Calculated properties

Bi2Sb2Te3S3 (space group Cm)
functional: PBE+D3
remark: doubtful: it includes the strain energy of another functional's geometry
mixing energy relative to BiSbTe3 and BiSbS3 in the R3m structure: 35.38 meV per atom

ordered In0.5Ga0.5S (space group P3m1), free-standing 2D crystal, 2-layer-thick film
functional: PBE+D3(BJ)
remark: doubtful
valence band maximum below the vacuum level: 6.33 eV

Be3ZnS2Te2 (space group R3m)
functional: vdW-DF-cx
directional harmonic mean hole mass ⟨1/m_h*⟩⁻¹: 0.349 m_e

copper aluminium diselenide (CuAlSe2) (space group Amm2), free-standing 2D crystal, 1-layer
functional: LDA+SOC
density of electronic states g(E) within roughly 0.2 eV on either side of the Fermi level: 0.204 states/eV per atom